Calculated properties

Q: What does LDA give for La1 N4 Sc3 (P4/mmm) (on the lattice of YSc3N4)?
A: The DOS within ~0.2 eV of E_F is 0.161 states/eV per atom.

Q: What does r²SCAN give for Ge1 Mg1 Sr1 (Pnma)?
A: The V/N is 25.7 Å^3/atom.

Task: estimate the r2SCAN+rVV10 result for Al1 Ga1 In2 S2 Se2 (Pm).
Answer: calculated bandgap energy 1.54 eV

Task: estimate the r²SCAN result for Hg3 S4 Zn1 (P4̄3m) (remark: doubtful).
Answer: mean κ_lat (T = 300 K) 0.735 W/(m K) and orientation-averaged phonon thermal conductivity at 300 K for isotopically pure material 0.739 W/(m K)

Task: estimate the rVV10 result for Ag1 Te2 Y1 (R3m).
Answer: heat of formation -0.66 eV/atom

Q: What does r2SCAN+D3(BJ) give for Ge1 Rh4 Ti1 Zn2 (P4/mmm)?
A: The V/N is 13.4 Å^3/atom.

Q: What does PBEsol give for N7 P1 Sn4 (R3)?
A: The V/N is 12.2 Å^3/atom.

Q: What does r2SCAN+SOC give for Ge3 Si11 (R3m)?
A: The effective mass of electrons is 0.26 m₀.

Task: estimate the HSE06 result for Ag3 Cu1 Fr2 Rb2 Te4 (Cm).
Answer: average nearest-neighbor distance around Ag (CN = 3) 2.781 angstrom and average nearest-neighbor distance around Cu (CN = 3) 2.682 angstrom

Q: What does HSE06+D3(BJ) give for Nb3MoS8 (R3m) (+3% biaxial strain in the (0001) plane, other dimensions held)?
A: The DOS within ~0.4 eV of E_F is 0.483 states/eV per atom, the total energy per atom referenced to zero strain is 27.67 meV atom⁻¹ and the half-trace of the in-plane stress tensor (compression negative) is 7.793 GPa.

Q: What does r²SCAN give for Mg2 Se3 Te3 Zn4 (P3m1) (remark: without LO-TO splitting)?
A: The highest-frequency Γ mode without LO–TO splitting is 317 cm-1.

Task: estimate the PET-OMat-S (machine-learned potential) result for Ag2 Ge1 Se1 Te2 (Cmc2₁).
Answer: isotropic shear modulus μ (Hill approximation) 11.41 GPa, E_Hill 31.30 GPa, ν (Hill average) 0.371, polycrystalline P-wave velocity 3.130 km/s, transverse sound velocity v_t of the polycrystalline aggregate 1.416 km/s and elastic Debye temperature θ_D 152.5 K

Q: What does N12-SX give for Zn2Sn3O8 (C2/m)?
A: The calculated bandgap energy is 3.40 eV.

Q: What does HSE06 give for Ru1 Ti5 (P4/mmm)?
A: The calculated bandgap energy is 0.00 eV.

Task: estimate the MGGAC result for Cd1 Mg2 Sc6 Zn3 (Cmmm).
Answer: DOS within ~0.4 eV of E_F 0.728 states/eV per atom

Q: What does PBEsol give for Cd1 Cl2 H2 O2 Pb1 (P3m1) (remark: without LO-TO splitting)?
A: The highest-frequency Γ mode without LO–TO splitting is 3561 cm-1.

Task: estimate the HISS+SOC result for Ba2 Ir1 N1 Zn1 (P4/mmm).
Answer: calculated bandgap energy 0.00 eV

Task: estimate the PET-OMAD-S (machine-learned potential) result for Pt5Au (P4/mmm) (remark: without LO-TO splitting).
Answer: highest-frequency Γ mode without LO–TO splitting 191 cm-1

Q: What does PBEsol give for Co1 Ni1 Pt4 (P4/mmm) (+2.25% uniaxial strain along [100], other dimensions held) (remark: without LO-TO splitting)?
A: The highest-frequency Γ mode without LO–TO splitting is 239 cm-1.

Task: estimate the rVV10 result for S2 Se2 Sn1 W1 (P3̄m1).
Answer: DOS within ~0.2 eV of E_F 0.311 states/eV per atom, isotropic shear modulus μ (Hill approximation) 23.33 GPa, E_Hill 58.94 GPa, elastic modulus C11 118.0 GPa, elastic modulus C12 32.95 GPa and elastic modulus C13 19.50 GPa

Q: What does r²SCAN give for Cu3 Sc2 Zr1 (P4/mmm)?
A: The DOS within ~0.2 eV of E_F is 0.883 states/eV per atom, the direction-averaged ω_p is 4.491 eV, the ab-plane unscreened plasma frequency is 4.648 eV, the Drude plasma frequency for light polarized along c is 4.159 eV, the mean ρ_0 × λ over crystal directions is 9.864 10⁻¹⁶ Ω m² and the ρ_0λ within the basal plane is 9.390 10⁻¹⁶ Ω m².

Q: What does PBEsol give for Al2 La1 Mg6 (P4/mmm) (remark: doubtful)?
A: The DOS within ~0.2 eV of E_F is 0.397 states/eV per atom.

Q: What does rVV10 give for carbon dioxide (Pnma) (at 2 GPa)?
A: The lowest Γ-point phonon frequency excluding acoustic modes (imaginary reported as negative) is 57.27 cm-1.

Task: estimate the PBEsol result for Ta4Ru3Al (P4/mmm) (remark: without LO-TO splitting).
Answer: highest-frequency Γ mode without LO–TO splitting 292 cm-1

Q: What does PBEsol give for Cd3 S2 Te2 Zn1 (Fmm2)?
A: The V/N is 27.6 Å^3/atom.

Q: What does HSE06 give for Bi1 O3 Sc1 (Cc) (+3% biaxial strain in the (001) plane, other dimensions held)?
A: The calculated direct band gap is 4.366 eV, the total energy per atom referenced to zero strain is 14.56 meV atom⁻¹ and the half-trace of the in-plane stress tensor (compression negative) is 5.285 GPa.

Q: What does r2SCAN+D3(BJ) give for SnSiO4 (P63)?
A: The average ε_∞ is 2.357, the polarization-averaged long-wavelength refractive index is 1.535 and the linear birefringence (e-ray index minus o-ray index) is -0.014.

Task: estimate the r²SCAN result for Ag2 Ca1 Se4 (I4₁/a).
Answer: heat of formation -0.60 eV/atom

Task: estimate the AM05 result for MgIrAgIn (F-43m).
Answer: heat of formation -0.18 eV/atom

Task: estimate the MS-B86bl result for Ba2SrCaTe4 (I4/mmm).
Answer: hole conductivity effective mass (directional harmonic mean) 0.411 m₀ and ΔH_mix relative to BaSrTe₂ (P4/mmm) and BaCaTe₂ (P4/mmm) -0.400 meV atom⁻¹

Task: estimate the PBEsol result for Ca1 Rh1 Si1 (P4/nmm).
Answer: V/N 19.1 Å^3/atom

Q: What does r²SCAN give for Al1 Hf1 S1 (P4/nmm)?
A: The heat of formation is -1.02 eV/atom.